Relaxed structures from a DFT study of these cases:
- the reaction Ti(CH3COO)* + CH3COOH(g) → Ti(CH3COO)2* + H* (on O) at a top Ti atom (originally bonded to 5 O) on bare anatase TiO2(101)
- a top Ti atom (originally bonded to 5 O) carrying 1 CH3COO (the surface has 1 H on its O atoms) on bare anatase TiO2(101)
- a top Ti atom (originally bonded to 5 O) carrying 2 CH3COO (the surface has 2 H on its O atoms) on bare anatase TiO2(101)

They can include metastable forms and reference structures, such as a clean host or a free molecule. Learned potentials proposed many of the starting structures, and made any amorphous part.

A slab (C4H8O132Ti64), relaxed in r2SCAN+rVV10 with the first 48 atoms held:
208
Lattice="12.7285 0 0 -3.7716 12.1569 0 0 0 32.5" pbc="T T F"
O 11.499 0.903 6
O 6.255 2.423 6
O 1.01 3.942 6
O 8.494 5.462 6
O 3.249 6.982 6
O -1.995 8.501 6
O 5.488 10.021 6
O 0.244 11.54 6
O 8.688 0.63 6.66
O 3.443 2.15 6.66
O 10.927 3.67 6.66
O 5.682 5.189 6.66
O 0.438 6.709 6.66
O 7.922 8.229 6.66
O 2.677 9.748 6.66
O -2.568 11.268 6.66
Ti 2.732 0.33 6.878
Ti 10.216 1.849 6.878
Ti 4.971 3.369 6.878
Ti -0.273 4.889 6.878
Ti 7.211 6.408 6.878
Ti 1.966 7.928 6.878
Ti 9.45 9.448 6.878
Ti 4.205 10.967 6.878
Ti 12.449 0.203 7.408
O 1.151 1.494 7.402
Ti 7.205 1.722 7.408
O 8.635 3.014 7.402
Ti 1.96 3.242 7.408
O 3.39 4.533 7.402
Ti 9.444 4.762 7.408
O -1.854 6.053 7.402
Ti 4.199 6.281 7.408
O 5.63 7.573 7.402
Ti -1.045 7.801 7.408
O 0.385 9.092 7.402
Ti 6.439 9.32 7.408
O 7.869 10.612 7.402
Ti 1.194 10.84 7.408
O 2.624 12.132 7.402
O 10.98 1.286 8.378
O 5.735 2.806 8.378
O 0.491 4.326 8.378
O 7.974 5.845 8.378
O 2.73 7.365 8.378
O -2.515 8.884 8.378
O 4.969 10.404 8.378
O -0.276 11.924 8.378
O 2.299 2.991 9.448
O 9.79 4.508 9.445
O 4.537 6.033 9.446
O 6.774 9.073 9.448
O -3.709 12.114 9.449
O 7.551 1.461 9.46
O -0.695 7.547 9.462
O 1.543 10.582 9.473
Ti 11.387 0.987 10.321
Ti 6.139 2.495 10.308
Ti 0.895 4.032 10.32
Ti 8.38 5.552 10.319
Ti 3.119 7.078 10.303
Ti -2.087 8.583 10.317
Ti 5.363 10.105 10.316
Ti 0.16 11.6 10.316
O 4.703 1.22 10.383
O -0.549 2.747 10.376
O 6.938 4.26 10.376
O 1.69 5.789 10.383
O 9.182 7.305 10.38
O 3.928 8.824 10.39
O -1.305 10.343 10.383
O 6.165 11.864 10.379
O 2.372 0.596 10.924
O 9.856 2.111 10.943
O 4.611 3.63 10.91
O -0.632 5.153 10.943
O 6.854 6.672 10.918
O 9.093 9.717 10.908
Ti 8.442 0.811 11.018
Ti 3.181 2.329 10.984
Ti 10.667 3.858 10.983
Ti 5.433 5.366 10.971
Ti 0.181 6.894 11.04
O 1.61 8.19 10.957
Ti 7.68 8.425 10.977
O 3.847 11.228 10.957
Ti -2.817 11.461 10.986
Ti 2.43 9.93 11.081
O 12.227 0.353 11.845
O 6.992 1.878 11.849
O 1.748 3.405 11.843
O 9.234 4.914 11.835
O 3.978 6.443 11.838
O 6.217 9.486 11.847
O -1.251 7.967 11.853
O 0.982 10.998 11.865
O 3.519 2.109 12.946
O 5.74 5.132 12.931
O 7.996 8.196 12.923
O -2.504 11.213 12.948
O 8.763 0.562 12.999
O 11.004 3.609 12.954
O 0.519 6.652 12.999
O 2.756 9.691 13.022
Ti 4.267 6.229 13.735
Ti 12.572 0.118 13.805
Ti 7.312 1.621 13.766
Ti 2.074 3.165 13.8
Ti 9.578 4.681 13.8
Ti -0.884 7.707 13.817
Ti 6.521 9.233 13.778
Ti 1.361 10.717 13.82
O 5.897 0.341 13.872
O 0.644 1.866 13.862
O 8.14 3.372 13.861
O 2.885 4.911 13.893
O 10.394 6.417 13.85
O 5.105 7.955 13.887
O -0.098 9.46 13.885
O 7.353 10.981 13.907
O 8.054 5.791 14.344
O 11.056 1.231 14.434
O 5.811 2.752 14.42
O 0.566 4.265 14.437
Ti 6.633 4.489 14.42
Ti 8.879 7.548 14.42
O -2.435 8.833 14.405
O -0.208 11.875 14.395
Ti 4.358 1.452 14.465
Ti -0.878 2.989 14.482
O 2.804 7.302 14.479
O 5.058 10.34 14.519
Ti -1.625 10.591 14.469
Ti 1.372 6.012 14.614
Ti 5.875 12.087 14.573
Ti 3.635 9.04 14.728
O 2.945 2.502 15.334
O 10.441 4.047 15.345
O 5.208 5.575 15.298
O 7.422 8.527 15.297
O -3.05 11.63 15.337
O 8.149 1.004 15.37
O -0.063 7.096 15.385
O 2.176 10.138 15.418
O 4.731 1.163 16.414
O -0.512 2.705 16.435
O 7.027 4.305 16.399
O 9.211 7.223 16.369
O -1.24 10.311 16.412
O 1.685 5.716 16.503
O 6.206 11.947 16.524
O 3.927 8.769 16.566
Ti 5.372 5.415 17.168
Ti 7.683 8.308 17.247
Ti 8.434 0.788 17.251
O 9.272 2.565 17.344
O 4.066 4.02 17.347
O 8.527 10.108 17.338
O 1.849 0.974 17.375
Ti 3.265 2.294 17.358
Ti 10.779 3.82 17.394
O -1.179 5.537 17.42
Ti 0.291 6.821 17.41
Ti 2.553 9.834 17.413
Ti -2.732 11.403 17.372
O 3.317 11.647 17.425
O 6.367 6.979 17.544
O 1.109 8.577 17.483
O 6.17 9.461 17.709
O 3.96 6.477 17.787
Ti 5.476 0.618 17.921
Ti 0.246 2.112 17.928
Ti 7.798 3.687 17.851
Ti 9.97 6.756 17.904
Ti -0.495 9.754 17.918
Ti 7.039 11.111 18.016
O 12.301 0.314 18.138
O 7.023 1.88 18.124
Ti 2.496 5.143 18.143
O -1.226 7.941 18.113
O 1.777 3.333 18.152
O 9.238 4.909 18.182
O 1.016 10.983 18.162
Ti 4.772 8.165 18.44
O 8.708 7.734 18.729
O 4.244 1.639 18.793
O 11.682 3.075 18.802
O 6.294 4.495 18.844
O -1.807 10.678 18.787
O 9.413 0.156 18.864
O 1.151 6.146 18.865
O 3.507 9.335 18.922
H 5.649 3.9 19.253
H 5.264 12.069 19.713
O 3.374 5.038 19.931
O 7.194 10.469 19.898
O 6.113 8.5 20.03
O 4.132 7.133 20.244
C 6.977 9.319 20.418
C 3.782 6.012 20.658
H 8.871 8.983 21.269
C 7.83 8.965 21.595
H 7.571 7.984 21.98
C 3.812 5.752 22.137
H 4.192 4.75 22.331
H 7.714 9.726 22.368
H 2.785 5.786 22.507
H 4.406 6.505 22.648

A slab (C4H8O132Ti64), relaxed in r2SCAN+rVV10 with the first 48 atoms held:
208
Lattice="12.7285 0 0 -3.7716 12.1569 0 0 0 32.5" pbc="T T F"
O 11.499 0.903 6
O 6.255 2.423 6
O 1.01 3.942 6
O 8.494 5.462 6
O 3.249 6.982 6
O -1.995 8.501 6
O 5.488 10.021 6
O 0.244 11.54 6
O 8.688 0.63 6.66
O 3.443 2.15 6.66
O 10.927 3.67 6.66
O 5.682 5.189 6.66
O 0.438 6.709 6.66
O 7.922 8.229 6.66
O 2.677 9.748 6.66
O -2.568 11.268 6.66
Ti 2.732 0.33 6.878
Ti 10.216 1.849 6.878
Ti 4.971 3.369 6.878
Ti -0.273 4.889 6.878
Ti 7.211 6.408 6.878
Ti 1.966 7.928 6.878
Ti 9.45 9.448 6.878
Ti 4.205 10.967 6.878
Ti 12.449 0.203 7.408
O 1.151 1.494 7.402
Ti 7.205 1.722 7.408
O 8.635 3.014 7.402
Ti 1.96 3.242 7.408
O 3.39 4.533 7.402
Ti 9.444 4.762 7.408
O -1.854 6.053 7.402
Ti 4.199 6.281 7.408
O 5.63 7.573 7.402
Ti -1.045 7.801 7.408
O 0.385 9.092 7.402
Ti 6.439 9.32 7.408
O 7.869 10.612 7.402
Ti 1.194 10.84 7.408
O 2.624 12.132 7.402
O 10.98 1.286 8.378
O 5.735 2.806 8.378
O 0.491 4.326 8.378
O 7.974 5.845 8.378
O 2.73 7.365 8.378
O -2.515 8.884 8.378
O 4.969 10.404 8.378
O -0.276 11.924 8.378
O 2.298 2.989 9.448
O 9.792 4.508 9.448
O 4.535 6.036 9.439
O 6.78 9.076 9.449
O 7.552 1.46 9.461
O -0.696 7.546 9.463
O 1.541 10.581 9.466
O -3.71 12.111 9.452
Ti 11.379 0.987 10.321
Ti 6.162 2.484 10.312
Ti 0.892 4.025 10.321
Ti 8.385 5.551 10.318
Ti 3.127 7.073 10.313
Ti -2.102 8.589 10.311
Ti 5.37 10.109 10.319
Ti 0.138 11.622 10.316
O 4.702 1.22 10.382
O -0.55 2.747 10.377
O 6.945 4.26 10.374
O 1.686 5.789 10.379
O 9.184 7.309 10.381
O 3.925 8.825 10.384
O -1.309 10.343 10.385
O 6.167 11.862 10.383
O 2.374 0.595 10.923
O 9.856 2.113 10.943
O 4.61 3.632 10.904
O -0.631 5.152 10.949
O 6.855 6.675 10.903
O 9.094 9.715 10.922
Ti 3.191 2.343 10.984
Ti 10.666 3.858 10.992
Ti 5.434 5.362 10.958
Ti 0.187 6.889 11.021
O 1.608 8.189 10.956
Ti 7.668 8.42 10.986
Ti 2.423 9.934 11.028
O 3.846 11.224 10.957
Ti -2.824 11.464 10.992
Ti 8.44 0.811 11.051
O 12.227 0.359 11.847
O 6.992 1.874 11.849
O 1.75 3.407 11.842
O 9.244 4.93 11.839
O 3.977 6.437 11.837
O 6.217 9.478 11.846
O -1.251 7.965 11.852
O 0.985 11.001 11.856
O 3.513 2.103 12.947
O 5.761 5.141 12.894
O 7.988 8.181 12.941
O 8.769 0.559 12.996
O 11.005 3.606 12.962
O 0.517 6.654 13.008
O 2.743 9.68 13.012
O -2.5 11.224 12.953
Ti 12.551 0.117 13.809
Ti 7.369 1.598 13.805
Ti 2.067 3.145 13.804
O 8.165 3.367 13.841
Ti 9.582 4.681 13.808
Ti 4.3 6.205 13.759
Ti -0.923 7.734 13.773
Ti 6.546 9.252 13.795
Ti 1.318 10.761 13.798
O 5.903 0.337 13.877
O 0.639 1.866 13.864
O 2.873 4.913 13.892
O 10.396 6.43 13.873
O 5.104 7.948 13.889
O -0.116 9.473 13.872
O 7.357 10.982 13.894
O 5.815 2.751 14.372
O 0.562 4.267 14.432
Ti 6.636 4.475 14.384
O 8.062 5.791 14.372
O -2.443 8.842 14.398
O -0.202 11.882 14.414
O 11.057 1.226 14.469
Ti 4.382 1.48 14.469
Ti -0.883 2.985 14.498
O 2.813 7.289 14.501
Ti 8.854 7.551 14.46
O 5.044 10.339 14.474
Ti -1.641 10.602 14.478
Ti 1.381 5.999 14.575
Ti 3.616 9.048 14.582
Ti 5.864 12.081 14.661
O 2.953 2.509 15.336
O 5.228 5.507 15.251
O 7.436 8.588 15.323
O -3.059 11.634 15.344
O 8.184 1.008 15.377
O 10.445 4.05 15.352
O -0.058 7.138 15.386
O 2.154 10.145 15.398
O 4.773 1.217 16.417
O -0.484 2.73 16.445
O 7.017 4.222 16.35
O 9.228 7.269 16.402
O -1.26 10.307 16.42
O 1.606 5.692 16.537
O 3.921 8.842 16.512
O 6.198 11.827 16.529
Ti 5.527 5.305 17.192
Ti 0.205 6.899 17.268
O 6.325 7.048 17.342
Ti 7.74 8.417 17.335
Ti 2.499 9.956 17.317
Ti 8.574 0.782 17.402
O 1.835 0.989 17.359
Ti 3.249 2.243 17.378
O 9.336 2.545 17.376
Ti 10.762 3.822 17.402
O 4.072 4.014 17.372
O -1.184 5.579 17.398
O 8.543 10.136 17.385
Ti -2.767 11.399 17.376
O 3.322 11.646 17.44
O 3.947 6.442 17.534
O 1.096 8.593 17.48
Ti 5.53 0.681 17.927
Ti 0.269 2.171 17.948
Ti 7.734 3.694 17.896
Ti 9.947 6.732 17.926
Ti -0.507 9.783 17.932
Ti 2.642 5.152 18.018
Ti 4.813 8.103 17.994
O 6.22 9.418 18.007
O 7.033 1.893 18.146
O -1.227 7.952 18.137
O 1.022 11.003 18.124
O 12.299 0.356 18.175
O 1.814 3.353 18.172
O 9.266 4.908 18.162
Ti 7.011 11.267 18.261
O 6.42 4.648 18.7
O 4.205 1.575 18.798
O 11.712 3.13 18.816
O 8.667 7.697 18.773
O -1.798 10.718 18.796
O 9.435 0.198 18.867
O 1.143 6.166 18.886
O 3.491 9.295 18.904
H 3.987 9.798 19.599
H 1.27 6.617 19.724
O 4.882 7.183 19.813
O 3.469 5.427 19.861
O 7.289 10.665 20.062
C 4.412 6.136 20.342
O 5.238 10.098 20.778
C 6.444 10.23 20.96
H 5.91 5.098 21.351
C 5.027 5.682 21.625
H 7.742 9.008 22.102
H 4.345 5.044 22.182
H 5.351 6.537 22.213
C 7.09 9.869 22.268
H 7.722 10.687 22.614
H 6.336 9.626 23.011

A slab (C4H8O132Ti64), relaxed in r2SCAN+rVV10 with the first 48 atoms held:
208
Lattice="12.7285 0 0 -3.7716 12.1569 0 0 0 32.5" pbc="T T F"
O 11.499 0.903 6
O 6.255 2.423 6
O 1.01 3.942 6
O 8.494 5.462 6
O 3.249 6.982 6
O -1.995 8.501 6
O 5.488 10.021 6
O 0.244 11.54 6
O 8.688 0.63 6.66
O 3.443 2.15 6.66
O 10.927 3.67 6.66
O 5.682 5.189 6.66
O 0.438 6.709 6.66
O 7.922 8.229 6.66
O 2.677 9.748 6.66
O -2.568 11.268 6.66
Ti 2.732 0.33 6.878
Ti 10.216 1.849 6.878
Ti 4.971 3.369 6.878
Ti -0.273 4.889 6.878
Ti 7.211 6.408 6.878
Ti 1.966 7.928 6.878
Ti 9.45 9.448 6.878
Ti 4.205 10.967 6.878
Ti 12.449 0.203 7.408
O 1.151 1.494 7.402
Ti 7.205 1.722 7.408
O 8.635 3.014 7.402
Ti 1.96 3.242 7.408
O 3.39 4.533 7.402
Ti 9.444 4.762 7.408
O -1.854 6.053 7.402
Ti 4.199 6.281 7.408
O 5.63 7.573 7.402
Ti -1.045 7.801 7.408
O 0.385 9.092 7.402
Ti 6.439 9.32 7.408
O 7.869 10.612 7.402
Ti 1.194 10.84 7.408
O 2.624 12.132 7.402
O 10.98 1.286 8.378
O 5.735 2.806 8.378
O 0.491 4.326 8.378
O 7.974 5.845 8.378
O 2.73 7.365 8.378
O -2.515 8.884 8.378
O 4.969 10.404 8.378
O -0.276 11.924 8.378
O 2.298 2.991 9.447
O 9.79 4.505 9.446
O 4.535 6.032 9.446
O 6.775 9.075 9.446
O -3.707 12.115 9.449
O 7.552 1.462 9.458
O -0.694 7.548 9.462
O 1.543 10.579 9.474
Ti 11.385 0.988 10.321
Ti 6.14 2.5 10.305
Ti 0.893 4.03 10.319
Ti 8.381 5.549 10.319
Ti 3.123 7.069 10.315
Ti -2.086 8.582 10.317
Ti 5.363 10.106 10.315
Ti 0.151 11.61 10.311
O 4.702 1.22 10.381
O -0.551 2.747 10.378
O 6.94 4.26 10.378
O 1.688 5.789 10.383
O 9.181 7.307 10.377
O 3.926 8.825 10.386
O -1.301 10.343 10.386
O 6.164 11.864 10.377
O 2.375 0.595 10.922
O 9.856 2.11 10.95
O 4.612 3.631 10.908
O -0.633 5.153 10.944
O 6.853 6.673 10.912
O 9.094 9.719 10.908
Ti 8.441 0.812 11.016
Ti 3.182 2.334 10.986
Ti 10.667 3.861 10.99
Ti 5.429 5.373 10.975
Ti 0.181 6.894 11.04
O 1.61 8.19 10.962
Ti 7.68 8.422 10.973
O 3.846 11.225 10.956
Ti -2.82 11.46 10.988
Ti 2.432 9.924 11.061
O 12.225 0.35 11.844
O 6.989 1.874 11.843
O 1.746 3.405 11.841
O 9.239 4.923 11.835
O 3.981 6.446 11.842
O 6.212 9.482 11.846
O -1.252 7.968 11.852
O 0.992 11.004 11.864
O 3.513 2.106 12.944
O 5.742 5.136 12.922
O 7.995 8.196 12.916
O -2.5 11.219 12.95
O 8.752 0.551 12.998
O 11.003 3.613 12.962
O 0.515 6.652 12.998
O 2.76 9.686 13.035
Ti 12.569 0.122 13.806
Ti 7.313 1.637 13.759
Ti 2.068 3.162 13.801
O 8.141 3.376 13.838
Ti 9.572 4.673 13.806
Ti 4.287 6.2 13.773
Ti -0.883 7.712 13.818
Ti 6.524 9.239 13.776
Ti 1.345 10.74 13.787
O 5.901 0.34 13.886
O 0.636 1.867 13.86
O 2.884 4.909 13.893
O 10.401 6.416 13.86
O 5.101 7.958 13.898
O -0.099 9.472 13.877
O 7.345 10.984 13.902
O 8.055 5.792 14.347
O 11.053 1.229 14.435
O 5.805 2.758 14.389
O 0.561 4.267 14.439
Ti 6.624 4.501 14.428
Ti 8.884 7.545 14.409
O -2.434 8.838 14.401
O -0.204 11.879 14.403
Ti 4.357 1.465 14.471
Ti -0.882 2.989 14.495
O 2.807 7.298 14.478
O 5.053 10.334 14.537
Ti -1.629 10.594 14.474
Ti 1.372 6.013 14.612
Ti 5.867 12.09 14.573
Ti 3.636 9.022 14.691
O 2.934 2.5 15.328
O 5.231 5.567 15.296
O 7.43 8.533 15.284
O -3.055 11.631 15.338
O 8.173 1.06 15.364
O 10.42 4.03 15.357
O -0.048 7.125 15.383
O 2.168 10.142 15.416
O 4.742 1.21 16.415
O -0.511 2.709 16.44
O 7.012 4.253 16.38
O 9.206 7.235 16.359
O -1.241 10.317 16.419
O 1.681 5.726 16.496
O 6.186 11.952 16.517
O 3.865 8.75 16.602
Ti 8.464 0.864 17.238
Ti 7.707 8.34 17.232
O 4.06 4.008 17.337
Ti 5.444 5.296 17.254
Ti 2.499 9.93 17.304
O 8.535 10.112 17.329
O 1.834 0.981 17.359
Ti 3.259 2.287 17.371
O 9.317 2.534 17.445
Ti 10.763 3.83 17.408
O -1.171 5.555 17.398
Ti 0.289 6.835 17.413
Ti -2.73 11.423 17.379
O 3.29 11.696 17.353
O 6.291 7.073 17.524
O 1.13 8.605 17.531
O 6.167 9.498 17.641
O 3.974 6.438 17.744
Ti 5.489 0.663 17.924
Ti 0.239 2.125 17.936
Ti 7.713 3.739 17.929
Ti 9.971 6.75 17.89
Ti -0.5 9.764 17.931
Ti 7.03 11.098 17.995
O 12.29 0.322 18.149
O 7.021 1.897 18.142
Ti 2.494 5.144 18.124
O -1.228 7.954 18.11
O 1.015 11.012 18.146
O 1.775 3.339 18.161
O 9.267 4.923 18.163
Ti 4.803 8.071 18.294
O 6.389 4.635 18.747
O 8.694 7.727 18.711
O 4.195 1.605 18.794
O 11.693 3.094 18.818
O -1.804 10.702 18.795
O 9.313 0.039 18.883
O 1.139 6.144 18.852
O 3.64 9.601 18.927
H 4.138 10.396 19.166
H 9.497 0.513 19.699
O 3.345 5.139 19.93
O 6.107 8.471 19.949
O 7.238 10.419 19.868
O 3.985 7.287 20.081
C 6.954 9.283 20.385
C 3.808 6.139 20.563
H 8.165 7.937 21.461
C 7.692 8.903 21.633
H 8.436 9.65 21.892
H 5.205 5.499 21.989
C 4.192 5.909 21.994
H 6.976 8.78 22.448
H 3.535 5.177 22.458
H 4.198 6.846 22.543

A slab (C4H8O132Ti64), relaxed in r2SCAN+rVV10 with the first 48 atoms held:
208
Lattice="12.7285 0 0 -3.7716 12.1569 0 0 0 32.5" pbc="T T F"
O 11.499 0.903 6
O 6.255 2.423 6
O 1.01 3.942 6
O 8.494 5.462 6
O 3.249 6.982 6
O -1.995 8.501 6
O 5.488 10.021 6
O 0.244 11.54 6
O 8.688 0.63 6.66
O 3.443 2.15 6.66
O 10.927 3.67 6.66
O 5.682 5.189 6.66
O 0.438 6.709 6.66
O 7.922 8.229 6.66
O 2.677 9.748 6.66
O -2.568 11.268 6.66
Ti 2.732 0.33 6.878
Ti 10.216 1.849 6.878
Ti 4.971 3.369 6.878
Ti -0.273 4.889 6.878
Ti 7.211 6.408 6.878
Ti 1.966 7.928 6.878
Ti 9.45 9.448 6.878
Ti 4.205 10.967 6.878
Ti 12.449 0.203 7.408
O 1.151 1.494 7.402
Ti 7.205 1.722 7.408
O 8.635 3.014 7.402
Ti 1.96 3.242 7.408
O 3.39 4.533 7.402
Ti 9.444 4.762 7.408
O -1.854 6.053 7.402
Ti 4.199 6.281 7.408
O 5.63 7.573 7.402
Ti -1.045 7.801 7.408
O 0.385 9.092 7.402
Ti 6.439 9.32 7.408
O 7.869 10.612 7.402
Ti 1.194 10.84 7.408
O 2.624 12.132 7.402
O 10.98 1.286 8.378
O 5.735 2.806 8.378
O 0.491 4.326 8.378
O 7.974 5.845 8.378
O 2.73 7.365 8.378
O -2.515 8.884 8.378
O 4.969 10.404 8.378
O -0.276 11.924 8.378
O 9.783 4.51 9.449
O -0.705 7.551 9.441
O 6.781 9.073 9.449
O 7.545 1.467 9.463
O 2.305 2.988 9.451
O 4.543 6.022 9.47
O 1.542 10.592 9.451
O -3.702 12.108 9.465
Ti 11.399 0.976 10.321
Ti 6.15 2.498 10.317
Ti 0.891 4.026 10.321
Ti 8.372 5.544 10.317
Ti 3.153 7.05 10.304
Ti -2.111 8.597 10.314
Ti 5.374 10.116 10.315
Ti 0.124 11.631 10.296
O 4.699 1.225 10.388
O -0.55 2.743 10.38
O 6.928 4.266 10.384
O 1.697 5.784 10.376
O 9.175 7.305 10.379
O 3.934 8.822 10.374
O -1.313 10.35 10.381
O 6.173 11.863 10.388
O 2.377 0.594 10.942
O 9.856 2.11 10.932
O -0.634 5.153 10.925
O 6.849 6.67 10.934
O 1.607 8.195 10.914
O 9.094 9.714 10.936
O 3.849 11.231 10.936
Ti 8.44 0.821 11.03
Ti 3.183 2.348 10.997
O 4.611 3.633 10.951
Ti 10.666 3.853 10.987
Ti 0.188 6.9 10.974
Ti 7.669 8.412 10.983
Ti 2.435 9.916 10.994
Ti -2.821 11.46 11.039
Ti 5.437 5.362 11.056
O 1.74 3.4 11.841
O 9.207 4.9 11.842
O -1.248 7.974 11.832
O 6.214 9.479 11.846
O 0.974 10.985 11.835
O 12.234 0.355 11.858
O 7.002 1.902 11.855
O 3.986 6.455 11.859
O 10.987 3.613 12.946
O 0.525 6.672 12.929
O 7.988 8.174 12.928
O 8.75 0.573 12.988
O 3.505 2.104 12.966
O 5.753 5.149 13.018
O 2.76 9.688 12.973
O -2.492 11.215 13.004
Ti 1.27 10.782 13.721
Ti 12.588 0.1 13.826
O 5.857 0.376 13.831
Ti 7.32 1.628 13.804
Ti 2.064 3.159 13.816
Ti 9.548 4.675 13.794
Ti 4.32 6.184 13.773
O 10.36 6.425 13.815
Ti -0.93 7.733 13.779
Ti 6.54 9.263 13.779
O 0.643 1.859 13.868
O 8.119 3.384 13.934
O 2.885 4.914 13.858
O 5.11 7.954 13.902
O -0.105 9.465 13.911
O 7.36 10.983 13.891
O 11.045 1.235 14.414
O 0.555 4.271 14.399
O 2.789 7.326 14.446
Ti 8.862 7.535 14.431
O -2.433 8.836 14.401
O -0.21 11.869 14.447
Ti 4.361 1.487 14.492
O 5.8 2.765 14.464
Ti -0.884 2.976 14.469
O 8.051 5.786 14.455
Ti 1.356 6.031 14.458
Ti 3.612 9.045 14.529
O 5.054 10.339 14.495
Ti -1.636 10.582 14.611
Ti 5.855 12.108 14.58
Ti 6.642 4.475 14.665
O 10.439 4.038 15.329
O -0.095 7.022 15.3
O 7.443 8.576 15.291
O 2.19 10.209 15.302
O 8.147 0.972 15.361
O 2.919 2.529 15.357
O 5.135 5.583 15.393
O -3.069 11.641 15.391
O 4.714 1.221 16.42
O -0.504 2.701 16.416
O 1.729 5.745 16.407
O 9.255 7.337 16.377
O -1.309 10.286 16.537
O 6.242 11.931 16.489
O 6.908 4.302 16.567
O 3.826 8.809 16.585
O 0.947 8.631 17.149
Ti 2.326 9.945 17.142
Ti 7.752 8.446 17.236
Ti 10.755 3.858 17.336
Ti 5.427 5.312 17.266
O -1.162 5.567 17.331
Ti 0.23 6.869 17.323
Ti 8.487 0.742 17.357
O 1.825 0.992 17.427
Ti 3.23 2.275 17.398
O 9.279 2.558 17.404
O 4.046 4.041 17.398
O 6.227 7.119 17.392
O 8.568 10.12 17.437
Ti -2.714 11.377 17.443
O 3.312 11.582 17.451
O 6.169 9.536 17.617
Ti 5.494 0.663 17.91
Ti 0.217 2.154 17.941
Ti 2.461 5.216 17.927
Ti 9.94 6.756 17.913
O 6.985 1.843 18.05
Ti 4.858 8.207 18.024
O 0.962 11.031 18.004
O 9.291 4.957 18.062
Ti 6.952 11.285 18.11
O 12.265 0.343 18.202
O 1.762 3.385 18.165
O 3.998 6.409 18.198
O -1.233 7.906 18.198
Ti -0.492 9.717 18.156
Ti 7.9 3.568 18.273
O 8.606 7.672 18.726
O 9.4 0.15 18.836
O 4.208 1.598 18.804
O 11.665 3.136 18.781
O 1.204 6.233 18.77
O 6.38 4.713 18.911
O -1.805 10.717 18.905
O 2.861 9.073 18.953
H 6.176 4.819 19.843
O 0.778 9.103 19.794
O 5.482 8.568 19.888
C 1.985 8.796 19.873
O 6.99 10.249 19.926
O 8.274 3.28 20.031
H 8.989 2.669 20.252
C 6.458 9.223 20.409
H 3.166 7.296 20.799
C 2.498 8.104 21.093
H 7.733 7.906 21.407
H 1.672 7.732 21.69
C 7.008 8.675 21.688
H 3.089 8.817 21.674
H 7.525 9.449 22.248
H 6.225 8.207 22.279
